Calculated properties

Q: What does LAK on r²SCAN geometries give for an O atom (bonded to 4 Zn; 2.72 Å from the defect) at interstitial H (charge -1; as H on metal; nearest metals Zn at 1.6 Å, Zn at 1.6 Å, Zn at 2.8 Å, Zn at 2.9 Å and Zn at 3.2 Å) in Ga-Zn-O in the amorphous phase (Ga:Zn at. ratio 1:5) (remark: such values missed their lab check; a learned potential made the glass; usually not the lowest form at this charge; includes a lasting rearrangement of the glass)?
A: The ¹⁷O quadrupole coupling constant (C_Q) is -1.27 MHz.

Task: estimate the transition-state theory with Eckart tunneling on ωB97M-V//ωB97X-D3(BJ) result for the gas-phase reaction Ti(N(CH3)2)4 + SiH3NHSiH3 → Ti(N(SiH3)2)(N(CH3)2)3 + HN(CH3)2 (second reactant: a molecular model of an imide bridge; surface modeled: silicon nitride) (remark: not checked against measurements; one step's saddle wasn't found in DFT).
Answer: log10 k at 100 °C (high-pressure limit, k in cm³ molecule⁻¹ s⁻¹) -21.7, log10 k at 200 °C (high-pressure limit, k in cm³ molecule⁻¹ s⁻¹) -20.5, log10 k at 300 °C (high-pressure limit, k in cm³ molecule⁻¹ s⁻¹) -19.7 and log10 k at 400 °C (high-pressure limit, k in cm³ molecule⁻¹ s⁻¹) -19.1

Q: What does PBEsol on HSE06 geometries give for a Hg substitutional on Si (Hg<sub>Si</sub>) in zinc-blende Si<sub>0.5</sub>Ge<sub>0.5</sub> in F-43m, cubic (an ordered alloy, charge -1, spin 1/2, about Cs symmetry, nucleus: Si with 4 Ge at 2.40 Å, 5.97 Å from the atom with the most spin, mean of 2 alike) (remark: sensitive to the k-mesh; the isotropic part lacks core polarization)?
A: The isotropic hyperfine interaction with the ²⁹Si nucleus is -8.84 MHz and the anisotropic part b of the silicon-29 hyperfine interaction (where A∥ = a + 2b) is -2.04 MHz.

Task: estimate the HSE06 + one-dimensional multiphonon theory result for a pair made of a H interstitial and a Ti substitutional on Si (H<sub>i</sub>–Ti<sub>Si</sub>) in β-Si<sub>3</sub>N<sub>4</sub> (net spin 0 μB at charge +1 and 1 μB at charge 0, in a metastable form at charge 0) (remark: from an extrapolated curve; other routes probably dominate; depends on where the coupling is taken; such values missed their lab check badly, and real capture can be far faster).
Answer: direct nonradiative multiphonon electron capture cross section at room temperature, initial charge state +1 4e-24 cm², direct nonradiative multiphonon electron capture cross section at T = 150 K, initial charge state +1 3.9e-24 cm², direct nonradiative multiphonon electron capture cross section at T = 450 K, initial charge state +1 9.5e-24 cm², electron trapping coefficient at room temperature via direct multiphonon emission, trap charge state +1 prior to capture 5.5e-17 cm³/s and activation energy of the electron capture cross-section near 300 K, charge state +1 0.03 eV

Q: What does DFT-HSE06 give for a pair made of a Si substitutional on Zr and a Ga substitutional on Zr (Si<sub>Zr</sub>–Ga<sub>Zr</sub>) in baddeleyite (ZrO<sub>2</sub>) (charge 0, spin 1/2, about C1 symmetry, nucleus: Zr with 7 O at 2.06 to 2.22 Å, 2.22 Å from the atom with the most spin) (remark: a lower, rearranged state exists; the isotropic part is numerically unsure by about 3 MHz; the isotropic part lacks core polarization)?
A: The zirconium-91 principal hyperfine coupling (smallest in magnitude) is 10.3 MHz, the A(⁹¹Zr) principal value (middle in magnitude) is 10.9 MHz and the zirconium-91 principal hyperfine coupling (largest in magnitude) is 12.8 MHz.

Q: What does HSE06-D3(BJ)//r²SCAN+rVV10 give for the reaction PH2* → PH* + H* (decomposition of an adsorbed fragment; the group's H moves to a surface C atom that is two bonds from its site) at two neighbouring top atoms (C-PH2 and bare C) on otherwise H-terminated diamond(111) (0.88 nm² cell) (remark: its k-points omit Γ, so the gap may be too wide)?
A: The calculated electronic gap of the thin slab model with its surface states prior to the reaction step is 2.92 eV, the E<sub>HOMO</sub> − E<sub>vac</sub> of the slab before the reaction step is -4.72 eV, the energy of the slab's lowest unoccupied state relative to the vacuum level before reaction is -1.81 eV, the calculated transition-state bandgap of the thin slab with surface states included is 2.11 eV and the calculated electronic gap of the thin slab model with its surface states after reaction and before any product desorbs is 1.83 eV.

Q: What does a collision-limit estimate on CCSD(T)//PBE0-D3(BJ) give for the gas-phase reaction [Mg(OMe)2]2 → 2 Mg(OMe)2 (remark: not checked against measurements)?
A: The log10 k<sub>∞</sub> (s⁻¹), upper bound, 200 °C is -13.9, the log10 k<sub>∞</sub> (s⁻¹), upper bound, 300 °C is -8.5 and the log10 k<sub>∞</sub> (s⁻¹), upper bound, 400 °C is -4.7.

Task: estimate the ωB97M-V/SMD//B3LYP-D4 result for the reaction H<sub>3</sub>PO<sub>4</sub> + Ge(OH)<sub>3</sub>(NHGeF<sub>3</sub>) → P(O)(OH)<sub>2</sub>(OGeF<sub>3</sub>) + Ge(OH)<sub>3</sub>(NH<sub>2</sub>) in aqueous solution (undissociated molecules at 1 mol/L in pure water, no explicit solvent) (remark: checked against only a few measurements).
Answer: free energy of reaction ΔG<sub>r</sub> (T = 25 °C) 20.4 kJ mol⁻¹ and electronic reaction energy ΔE 19.9 kJ mol⁻¹